Simulation summary

According to r²SCAN+rVV10, Fm-3m TaC(100) on Fm-3m Cu(111), fit 3 has an ideal work of separation of 2.32 J m⁻², a shortest distance across the interface of 2.06 Å and a contact potential of -1.43 eV. According to r²SCAN+rVV10, Li3P(10-10) (P63/mmc) deposited on Ag2ZnSnS4(110) (I-42m) has an ideal work of separation of 0.698 J m⁻², a shortest distance across the interface of 2.33 Å and an interfacial dipole energy of -2.12 eV. According to r²SCAN+rVV10, Ni3Se2(10-11) (R32) deposited on ScPt3(110) (Pm-3m) has an ideal work of separation of 2.36 J m⁻², a shortest distance across the interface of 2.41 Å and a contact potential of -0.200 eV. At the r²SCAN+rVV10 level, I4/m Nb5Se4(110) on Fm-3m ZrO2(110) (remark: this method failed a lab check: work of separation) shows an ideal work of separation of 1.07 J m⁻². At the r²SCAN+rVV10 level, InSe(0001) (P-6m2) deposited on Bi4O7(010) (P-1) shows an ideal work of separation of 0.210 J m⁻², a shortest distance across the interface of 3.56 Å and an interfacial dipole energy of 0.0582 eV. According to r²SCAN+rVV10, ZnSb(100) (Pbca) deposited on BN(100) (F-43m) has an ideal work of separation of 1.27 J m⁻², a shortest distance across the interface of 2.00 Å and an interfacial dipole energy of 0.515 eV. According to r²SCAN+rVV10, Co2Si(001) (Pnma) deposited on K2S3(100) (Cmc21) (remark: this method failed a lab check: work of separation) has an ideal work of separation of 2.60 J m⁻². At the r²SCAN+rVV10 level, CaZn2As2(0001) (P-3m1) deposited on Ge(111) (Fd-3m) shows an ideal work of separation of 1.49 J m⁻², a shortest distance across the interface of 2.46 Å and an interfacial dipole energy of -0.666 eV. According to r²SCAN+rVV10, I4/mmm In(101) on P63/mcm Y5Si3(10-10), fit 2 has an ideal work of separation of 2.17 J m⁻², a shortest distance across the interface of 2.70 Å and a contact potential of 1.02 eV. According to r²SCAN+rVV10, RuAl(100) (Pm-3m) deposited on NbRu(101) (P4/mmm) has an ideal work of separation of 5.69 J m⁻², a shortest distance across the interface of 2.45 Å and a contact potential of -0.239 eV. At the r²SCAN+rVV10 level, FePt(001) (P4/mmm) deposited on VP(10-10) (P63/mmc) shows an ideal work of separation of 4.20 J m⁻², a shortest distance across the interface of 2.22 Å and a contact potential of -0.486 eV. At the r²SCAN+rVV10 level, HoAs(100) (Fm-3m) deposited on InGaP2(001) (P-4m2) [zincblende (100)] (remark: this method failed a lab check: work of separation) shows an ideal work of separation of 1.26 J m⁻².